Simulation summary

compound, system, theory, remark, result
"slab model of the orthorhombic Pbcn HfO2 (101) surface (free-standing, 3 cation layers)", "indexed on a 4.9 × 5.7 × 5.2 Å cell, bare", HSE06 on r2SCAN+rVV10 geometries, "not checked against measurements; the film left that phase as it relaxed, and what it became depends on the search; the k-mesh can miss a band edge", "E_vac − E_VBM averaged over both surfaces 7.79 eV; depth of the conduction band minimum below the vacuum level, averaged over both faces 2.25 eV; computed band-gap energy (counting any surface states) 5.54 eV"
"m-Hf0.5Zr0.5O2 (011) slab in vacuum (P21/c, 8 cation layers)", "Hf and Zr in alternate planes, at +1.5% biaxial strain, bare", r2SCAN+rVV10, not checked against measurements; the k-mesh can miss a band edge, ionisation potential referenced to the higher of the two faces' vacuum levels 6.27 eV; ionization potential (IP) at the face with the lower vacuum level 6.24 eV; electron affinity of the surface with the higher vacuum level 2.18 eV; electron affinity χ at the face with the lower vacuum level 2.14 eV; computed band-gap energy (counting any surface states) 4.09 eV